DFT results

With HSE06 hybrid DFT, we obtain for RbBeCmF6 in P21/m a calculated minimum vertical gap between the valence and conduction bands of 7.55 eV and a bandgap calculated with spin–orbit coupling (SOC) of 6.56 eV. With r2SCAN meta-GGA, we obtain for Cr₃MnAs₄ in P2/m, #10 a mean net atomic charge of Cr from Bader analysis of 1.00 e, a mean net atomic charge of Mn from Bader analysis of 0.95 e and a mean net atomic charge of As from Bader analysis of -0.99 e. With r2SCAN meta-GGA, we obtain for Y3Os4Ge13 in Pm-3n a bandgap calculated with spin–orbit coupling (SOC) of 0.00 eV. In experiments on it, the band gap is 0 eV (Pr3Rh4Sn13 type, cP40, a metal, no gap). Calculations on InF3 in R-3c with r2SCAN meta-GGA yield a mn* parallel to the (001) plane of 0.53 m0 and a me*[001] of 0.47 m0. Calculations on tetragonal zircon bismuth vanadium tetraoxide in I4₁/amd, #141 with HSE06 hybrid DFT yield a calculated bandgap of 3.74 eV. With r2SCAN meta-GGA, we obtain for Ni4Rh3Zn in I4/mmm an average interband contribution to Im(ε) in the 800–2500 nm range of 76. With r2SCAN meta-GGA, we obtain for FrSbO(OH)₄ in P-1, #2 an energy separation between the two highest valence bands of 0.00 eV. Calculations on Sc6Cu2Au in Immm with r2SCAN meta-GGA yield a free-carrier plasma frequency of 1.82 eV, an rms Fermi velocity ⟨v_F²⟩^(1/2) of 1.82 ×10⁵ m/s, a λ × ρ0 of 29.7 ×10⁻¹⁶ Ω m², a smallest intraband plasma frequency of 1.66 eV, a largest principal value of ωp of 1.94 eV and an electrical resistivity times electron mean free path (ρ·λ) for transport along the best axis of 25.5 ×10⁻¹⁶ Ω m². With r2SCAN+rVV10, we obtain for C₉H₁₇NO₂ in P-1, #2 a conduction-band effective mass of 3.80 m0. With r2SCAN meta-GGA, we obtain for V₂Ru₃Si in Cmmm, #65 a Fermi-level density of states of 0.53 per eV per atom. With r2SCAN meta-GGA, we obtain for SrPdGe in I4₁md, #109 a free-carrier plasma frequency of 2.81 eV, an rms Fermi velocity ⟨v_F²⟩^(1/2) of 4.22 ×10⁵ m/s, a λ × ρ0 of 29.8 ×10⁻¹⁶ Ω m², a smallest intraband plasma frequency of 2.72 eV, a largest principal value of ωp of 2.98 eV and an electrical resistivity times electron mean free path (ρ·λ) for transport along the best axis of 26.2 ×10⁻¹⁶ Ω m². With r2SCAN+rVV10, we obtain for C₁₀H₁₈CaCl₂N₂O₄ in P2₁/c, #14 an occupation n_1s per H atom of 0.7, a band center ε_1s − E_VBM of occupied H states of -5.07 eV, an occupation n_3p per Cl atom of 5.7 and a band center ε_3p − E_VBM of occupied Cl states of -0.44 eV. Calculations on tetragonal spinel zinc manganese oxide with r2SCAN+U shifted to the HSE06 gap yield a refractive index at 589 nm (E ⊥ c) of 2.29 and a refractive index nc at 589 nm of 2.01. Experiment gives ZnMn2O4 (I41/amd) a refractive index of 2.35 (hetaerolite, at 589 nm, in the basal plane) and a refractive index of 2.14 (hetaerolite, at 589 nm, along c). With r2SCAN meta-GGA, we obtain for Li2InGaO4 in P2/m a ΔHf of -2.02 eV atom⁻¹. With HSE06 hybrid DFT, we obtain for Ta₃AsSe₃ in P6₃/m, #176 a bandgap calculated with spin–orbit coupling (SOC) of 0.00 eV. Calculations on Bi₄In₉Ga₃S₂₄ in Pm, #6 with r2SCAN+rVV10 yield a mean atomic volume of 23.5 Å³/atom.